DFT (PBE) predicts that germanium incorporated on the silicon sublattice (next to 2 Co, 2 Ni and 6 Si) in CoNiSi4 [P4/nmm, #129] (1 out of 32) has an average DOS within approximately ±0.4 eV of the Fermi level of 0.200 states/eV per atom.
DFT (LDA) predicts that a 2D sheet of ZrSnSe4 has an average DOS within approximately ±0.4 eV of the Fermi level of 0.217 states/eV per atom.
DFT (PBE) gives a neutral germanium-on-tin antisite defect (site 2 of 2) in SnGe2 [P3m1, #156] (24 atoms/cell) an average DOS within approximately ±0.4 eV of the Fermi level of 0.102 states/eV per atom.
DFT (PBE) predicts that Li3YBi2 [P-3m1, #164] has an average DOS within approximately ±0.4 eV of the Fermi level of 0.086 states/eV per atom.
DFT (r2SCAN) predicts that a neutral Au-on-In antisite in AuInO2 [R-3m] (28-atom cell) has an average DOS within approximately ±0.4 eV of the Fermi level of 0.278 states/eV per atom.
r2SCAN+D3(BJ) gives Au substituting for Pd in PdS2 [Pbca] (1 in 8) (remark: doubtful) an average DOS within approximately ±0.4 eV of the Fermi level of 0.282 states/eV per atom.
DFT (r2SCAN) gives aluminum incorporated on the silicon sublattice (next to 2 Ni and 4 Pt) in Pt3NiSi4 [Pm, #6] (1 out of 16) an average DOS within approximately ±0.4 eV of the Fermi level of 0.253 states/eV per atom.
rSCAN gives NbSi2C3 [P3m1, #156] an average DOS within approximately ±0.4 eV of the Fermi level of 0.339 states/eV per atom.
DFT (PBE) gives HfVSi2Ge2 [F222] an average DOS within approximately ±0.4 eV of the Fermi level of 0.352 states/eV per atom.
rSCAN predicts that phosphorus incorporated on the carbon sublattice in Si2CGe [R3m, #160] (1 out of 7) has an average DOS within approximately ±0.4 eV of the Fermi level of 0.195 states/eV per atom.
DFT (PBEsol) gives a neutral carbon vacancy in Sc4C3N [Pm-3m, #221] (32 atoms/cell) an average DOS within approximately ±0.4 eV of the Fermi level of 0.530 states/eV per atom.
DFT (PBEsol) gives phosphorus incorporated on the carbon sublattice (next to 3 Ti and 3 W) in WTi3C4 [R-3m, #166] (1 out of 16) an average DOS within approximately ±0.4 eV of the Fermi level of 0.232 states/eV per atom.
DFT (PBEsol) gives In substituting for Ti in ScTiN2 [Pmmn] (1 in 8) an average DOS within approximately ±0.4 eV of the Fermi level of 0.275 states/eV per atom.
r2SCAN+rVV10 gives a neutral germanium vacancy (site 5 of 6) in ordered Sn0.25Ge0.75 [P3m1, #156] (32 atoms/cell) (remark: doubtful: a label or description may not fit the structure that was computed) an average DOS within approximately ±0.4 eV of the Fermi level of 0.215 states/eV per atom.
DFT (PBE) predicts that Li2Ga2AlGe [P1, #1] has an average DOS within approximately ±0.4 eV of the Fermi level of 0.253 states/eV per atom.
r2SCAN+D3(BJ)-ATM predicts that Mo6IrAu [Pm-3, #200] (remark: doubtful: the average over energy may be far from the value at the Fermi level itself, and can even change the other way) has an average DOS within approximately ±0.4 eV of the Fermi level of 0.969 states/eV per atom.
GFN1-xTB (tight binding) predicts that NbW2MoSe8 [Pmm2] has an average DOS within approximately ±0.4 eV of the Fermi level of 0.300 states/eV per atom.
DFT (PBEsol) gives lead incorporated on the tantalum sublattice in ordered Ta0.5Nb0.5C [P3m1, #156] (1 out of 9) an average DOS within approximately ±0.4 eV of the Fermi level of 0.574 states/eV per atom.
WC gives ZrNb2Mo3C6 [P2/m, #10] an average DOS within approximately ±0.4 eV of the Fermi level of 0.427 states/eV per atom.
DFT (PBEsol) gives CaCdNi5Zn5 [P3m1] an average DOS within approximately ±0.4 eV of the Fermi level of 0.638 states/eV per atom.
SCAN predicts that LiPt2Sn [P63/mmc, #194] has an average DOS within approximately ±0.4 eV of the Fermi level of 0.415 states/eV per atom.
DFT (LDA) gives a neutral S vacancy (site 1 of 3) in Sn2S3Te [P3m1] (24-atom cell) an average DOS within approximately ±0.4 eV of the Fermi level of 0.287 states/eV per atom.
DFT (LDA) predicts that a neutral native tungsten interstitial in NbWS3Se [P3m1, #156] (biaxial ε_∥ = +2% on (0001), 24 atoms/cell) (remark: doubtful: the cells may differ in a second way, such as a distortion that only some of them made, so their differences needn't come from the stated change) has an average DOS within approximately ±0.4 eV of the Fermi level of 0.362 states/eV per atom.
DFT (PBE) gives Na8Cu4Ti4S15Cl [P-6m2] an average DOS within approximately ±0.4 eV of the Fermi level of 0.491 states/eV per atom.
DFT (PBE) predicts that MnVO4 [P21/c, #14] has an average DOS within approximately ±0.4 eV of the Fermi level of 0.364 states/eV per atom, a spin polarisation of the electronic states near the Fermi level of 50.36 % and a maximum local spin moment of 3.048 Bohr magnetons.
DFT (PBEsol) gives a neutral carbon vacancy in Ti5C2N3 [C2/m, #12] (30 atoms/cell) an average DOS within approximately ±0.4 eV of the Fermi level of 0.337 states/eV per atom.
r2SCAN+SOC predicts that a neutral tantalum-on-niobium antisite defect (next to 2 As and 4 P) in TaNb3AsP3 [Pmm2, #25] (32 atoms/cell) has an average DOS within approximately ±0.4 eV of the Fermi level of 0.208 states/eV per atom.
DFT (LDA) predicts that ordered Sr0.125Ca0.875 [P-6m2, #187] (remark: doubtful) has an average DOS within approximately ±0.4 eV of the Fermi level of 1.225 states/eV per atom.
r2SCAN+D3(BJ)-ATM+SOC predicts that TaW7N8 [Pm] has an average DOS within approximately ±0.4 eV of the Fermi level of 0.466 states/eV per atom.
DFT (r2SCAN) gives gold incorporated on the copper sublattice in Ti2Cu [I4/mmm, #139] (11.1% Au doping) an average DOS within approximately ±0.4 eV of the Fermi level of 0.650 states/eV per atom.
DFT (PBEsol) predicts that Co2NiAg [P3m1, #156] has an average DOS within approximately ±0.4 eV of the Fermi level of 1.085 states/eV per atom, a spin polarisation of the electronic states near the Fermi level of -66.17 % and a maximum local spin moment of 1.674 Bohr magnetons.
rev-vdW-DF2 predicts that Si substituting for Sb in rhombohedral Sb [R-3m] (1 in 32) has an average DOS within approximately ±0.4 eV of the Fermi level of 0.205 states/eV per atom.